We ran transition-state theory on rev-vdW-DF2//r2SCAN+rVV10 on the reaction O-H* + HfCpCl3 → O-HfCl3* + CpH (HfCpCl3 = trichloro(cyclopentadienyl)hafnium) at a full inhibitor layer of aniline (bound by aniline + OH* → C6H6N* + H2O; 4.2 per nm²), less one molecule per cell, on a-HfO2 slab with 6.7 surface OH per nm² (A = 1.19 nm², P = 10 Pa) (remark: not checked against measurements; one patch of a glass that a learned potential made; with estimated vibrations) and found that its log10 of the net rate per site in s⁻¹ at 150 °C, for this reaction in the absence of competing ones is -12.0, its log10 of the net rate per site in s⁻¹ at 250 °C, for this reaction in the absence of competing ones is -10.1 and its log10 of the net rate per site in s⁻¹ at 350 °C, for this reaction in the absence of competing ones is -8.8.
When the reaction SiH(NMe2)3 → Si(NMe2)3* + H* (SiH(NMe2)3 = tris(dimethylamino)silane) at a full inhibitor layer of aniline (bound by aniline → C6H6N* + ½ H2; 2.7 per nm²) on pristine W(110) (A = 1.48 nm², P = 10 Pa) is calculated with transition-state theory on r2SCAN+rVV10 (remark: not checked against measurements; with estimated vibrations), the log10 of the net rate per site in s⁻¹ at 150 °C, for this reaction in the absence of competing ones is -14.4, the log10 of the net rate per site in s⁻¹ at 250 °C, for this reaction in the absence of competing ones is -12.4 and the log10 of the net rate per site in s⁻¹ at 350 °C, for this reaction in the absence of competing ones is -11.1.
When the reaction [C6H6N]* + TiI4 → I* + [C6H6N]TiI3 at a full inhibitor layer of aniline (bound by aniline → C6H6N* + ½ H2; 5.4 per nm²), less one molecule per cell, on pristine Cu(111) (A = 1.48 nm², P = 10 Pa) is calculated with transition-state theory on optB88-vdW//r2SCAN+rVV10 (remark: not checked against measurements; a lower path may exist; from a constrained structure, not a true saddle; the final products' energy is unknown; with estimated vibrations), the log10 of the net rate per site in s⁻¹ at 250 °C, for this reaction in the absence of competing ones is -20.0, the log10 of the net rate per site in s⁻¹ at 400 °C, for this reaction in the absence of competing ones is -15.7 and the log10 of the net rate per site in s⁻¹ at 550 °C, for this reaction in the absence of competing ones is -12.9.
We ran transition-state theory on rev-vdW-DF2//r2SCAN+rVV10 on the reaction [C11H19O2]* + Ru(tmm)(CO)3 → [C11H19O2]Ru(tmm)(CO)2* + CO (Ru(tmm)(CO)3 = tricarbonyl(trimethylenemethane)ruthenium) at a full inhibitor layer of 2,2,6,6-tetramethyl-3,5-heptanedione (enol) (bound by Hthd → C11H19O2* + ½ H2; 1.7 per nm²) on bare TiN(100) slab (A = 1.78 nm², P = 10 Pa) (remark: not checked against measurements; from a constrained structure, not a true saddle; the final products' energy is unknown; with estimated vibrations) and found that its log10 of the net rate per site in s⁻¹ at 150 °C, for this reaction in the absence of competing ones is -52.3, its log10 of the net rate per site in s⁻¹ at 250 °C, for this reaction in the absence of competing ones is -42.8 and its log10 of the net rate per site in s⁻¹ at 350 °C, for this reaction in the absence of competing ones is -36.3.
We ran transition-state theory on rev-vdW-DF2//r2SCAN+rVV10 on the reaction HfCl4 → HfCl3* + Cl* at a full inhibitor layer of 1-octanethiol (bound by OctSH → C8H17S* + ½ H2; 5.7 per nm²) on bare Ru(0001) (1.57 nm² cell, gas at 10 Pa) (remark: not checked against measurements; from a constrained structure, not a true saddle; the final products' energy is unknown; the top may be a constrained point on the way into the layer; with estimated vibrations) and found that its log10 of the net rate per site in s⁻¹ at 150 °C, for this reaction in the absence of competing ones is -39.3, its log10 of the net rate per site in s⁻¹ at 250 °C, for this reaction in the absence of competing ones is -31.9 and its log10 of the net rate per site in s⁻¹ at 350 °C, for this reaction in the absence of competing ones is -26.8.
When the reaction O-H* + MoCl5 → O-MoCl4* + HCl on (101)-oriented α-cristobalite SiO2 with single ≡Si–OH groups at a surface concentration of 4.9 nm⁻² (A = 1.63 nm², P = 10 Pa) is calculated with transition-state theory on r2SCAN+rVV10 (remark: this method missed its lab check on sticking probabilities; a lower path may exist; a proton moves first, over the path's highest saddle; includes a surface proton's move), the log10 of the net rate per site in s⁻¹ at 150 °C, for this reaction in the absence of competing ones is 3.2, the log10 of the net rate per site in s⁻¹ at 250 °C, for this reaction in the absence of competing ones is 2.2, the log10 of the net rate per site in s⁻¹ at 350 °C, for this reaction in the absence of competing ones is 1.5 and the log10 of the net rate per site in s⁻¹ at 450 °C, for this reaction in the absence of competing ones is 1.0.